{"compound": "rhombohedral CdBeMg₂S₄", "space_group": "R3m", "system": "Mn substitutional on Cd (site 1 of 2), 1 out of 6", "method": "DFT (PBEsol)", "net spin magnetic moment per cell [μB]": 5, "highest spin moment of any atom [μB]": 4.059}
{"compound": "rhombohedral Tl₃TeO₃F₃", "space_group": "R3", "system": "Zn substitutional on Tl (next to 3 F and 3 O), 1 out of 9", "method": "TASK", "net spin magnetic moment per cell [μB]": 1.003, "highest spin moment of any atom [μB]": 0.259}
{"compound": "monoclinic ZnCuP₂O₇", "space_group": "C2", "system": "As substitutional on O (site 1 of 4), 1 out of 28", "method": "DFT (PBEsol)", "net spin magnetic moment per cell [μB]": 2.981, "highest spin moment of any atom [μB]": 0.641}
{"compound": "hexagonal Mo₃Ni₂O₈", "space_group": "P6₃mc", "system": "Si substitutional on O (next to 2 Mo and 2 Ni), 1 out of 16", "method": "DFT-LDA", "remark": "doubtful: the moment doesn't fit the electron count, so bands are partly filled on this k-mesh", "net spin magnetic moment per cell [μB]": 5.741, "highest spin moment of any atom [μB]": 1.372}
{"compound": "monoclinic Ti₅HfN₄O₆", "space_group": "Cm", "system": "vanadium substitutional on Ti (site 2 of 5), 1 out of 15", "method": "DFT (PBEsol)", "net spin magnetic moment per cell [μB]": 1, "highest spin moment of any atom [μB]": 0.519}
{"compound": "delafossite silver aluminate", "space_group": "R3̄m", "system": "Cr substitutional on Ag, x_Cr = 25%", "method": "r2SCAN meta-GGA", "net spin magnetic moment per cell [μB]": 5}
{"compound": "tetragonal HgCd₂MgTe₄", "space_group": "I4̄2m", "system": "Ga substitutional on Hg, 1 out of 4", "method": "MS0", "remark": "doubtful: the moment doesn't fit the electron count, so bands are partly filled on this k-mesh", "net spin magnetic moment per cell [μB]": 0.505, "highest spin moment of any atom [μB]": 0.124}
{"compound": "triclinic ZnLiBO₃", "space_group": "P1̄", "system": "Ge substitutional on B (site 2 of 2), 1 out of 8", "method": "r2SCAN meta-GGA", "net spin magnetic moment per cell [μB]": 1, "highest spin moment of any atom [μB]": 0.132}
{"compound": "hexagonal Mg₂Ba₂Sb₂O", "space_group": "P6₃/mmc", "system": "neutral Mg vacancy, supercell of 42 atoms", "method": "WC", "remark": "doubtful: the moment doesn't fit the electron count, so bands are partly filled on this k-mesh", "net spin magnetic moment per cell [μB]": 0.984, "highest spin moment of any atom [μB]": 0.213}
{"compound": "cubic zirconium vanadate", "space_group": "Pa3̄", "system": "La substitutional on Zr, 1 out of 4", "method": "MS0", "net spin magnetic moment per cell [μB]": 1, "highest spin moment of any atom [μB]": 0.053}
{"compound": "stannite-type HgCu₂GeS₄", "system": "Ta substitutional on Ge, 1 out of 4", "method": "optB88-vdW+U", "remark": "doubtful", "net spin magnetic moment per cell [μB]": 0.332, "highest spin moment of any atom [μB]": 0.131}
{"compound": "Li2MnBr5", "space_group": "Cm", "system": "Cd substituting for Mn, 1 in 4", "method": "r2SCAN meta-GGA", "net spin magnetic moment per cell [μB]": 3, "highest spin moment of any atom [μB]": 3.884}
{"compound": "orthorhombic PbCuLuSe₃", "space_group": "Cmcm", "system": "Zr substitutional on Lu, 1 out of 6", "method": "r2SCAN meta-GGA", "remark": "doubtful: the moment doesn't fit the electron count, so bands are partly filled on this k-mesh", "net spin magnetic moment per cell [μB]": 0.750, "highest spin moment of any atom [μB]": 0.265}
{"compound": "Ta2O5", "space_group": "Pmmn", "system": "Ce substituting for Ta, 12.5% Ce", "method": "SCAN+rVV10", "remark": "doubtful: the moment doesn't fit the electron count, so bands are partly filled on this k-mesh", "net spin magnetic moment per cell [μB]": 0.659, "highest spin moment of any atom [μB]": 0.089}
{"compound": "triclinic TlHSnF₆", "space_group": "P1", "system": "neutral Tl vacancy, supercell of 36 atoms", "method": "DFT-LDA", "net spin magnetic moment per cell [μB]": 1, "highest spin moment of any atom [μB]": 0.436}
{"compound": "tetragonal Ca₂KRbSb₂", "space_group": "P4mm", "system": "neutral Rb vacancy, supercell of 24 atoms", "method": "DFT-LDA", "remark": "doubtful", "net spin magnetic moment per cell [μB]": 0.000, "highest spin moment of any atom [μB]": 0.000}
{"compound": "trigonal MgAs₂O₆", "space_group": "P3̄1m", "system": "neutral As vacancy, supercell of 27 atoms", "method": "r2SCAN meta-GGA", "net spin magnetic moment per cell [μB]": 5, "highest spin moment of any atom [μB]": 0.624}
{"compound": "tetragonal MnCs₃Cl₅", "space_group": "I4/mcm", "system": "neutral Cs vacancy (10-fold site), supercell of 36 atoms", "method": "r2SCAN meta-GGA", "net spin magnetic moment per cell [μB]": 19, "highest spin moment of any atom [μB]": 4.347}
{"compound": "cubic ReK₃H₆", "space_group": "Fm3̄m", "system": "Rb substitutional on K (6-fold site), 1 out of 12", "method": "HSE06 hybrid DFT", "net spin magnetic moment per cell [μB]": 8, "highest spin moment of any atom [μB]": 0.717}
{"compound": "4Hb-tantalum diselenide", "space_group": "P6₃/mmc", "system": "Ni substitutional on Ta (site 2 of 2), 1 out of 12", "method": "DFT (PBEsol)", "remark": "doubtful", "net spin magnetic moment per cell [μB]": 0.000}
{"compound": "cubic HfAg₃NaS₄", "space_group": "P4̄3m", "system": "neutral Hf vacancy, supercell of 36 atoms", "method": "rSCAN", "remark": "doubtful: the moment doesn't fit the electron count, so bands are partly filled on this k-mesh", "net spin magnetic moment per cell [μB]": 2.446, "highest spin moment of any atom [μB]": 0.246}
{"compound": "rhombohedral UNaO₄", "space_group": "R3̄m", "system": "neutral U vacancy, supercell of 24 atoms", "method": "r2SCAN+SOC", "net spin magnetic moment per cell [μB]": 3.916, "highest spin moment of any atom [μB]": 0.786, "largest single-atom μ_orb (magnitude) [μB]": 0.019}
{"compound": "rhombohedral BiZn₂ScO₆", "space_group": "R3", "system": "Au substitutional on Zn (site 2 of 2), 1 out of 8", "method": "DD-PBE0", "net spin magnetic moment per cell [μB]": 1, "highest spin moment of any atom [μB]": 0.480}
{"compound": "rhombohedral AgNa₄I₅", "space_group": "R3̄m", "system": "neutral I vacancy (site 2 of 3), supercell of 30 atoms", "method": "DFT (PBEsol)", "remark": "doubtful: the moment doesn't fit the electron count, so bands are partly filled on this k-mesh", "net spin magnetic moment per cell [μB]": 0.875, "highest spin moment of any atom [μB]": 0.029}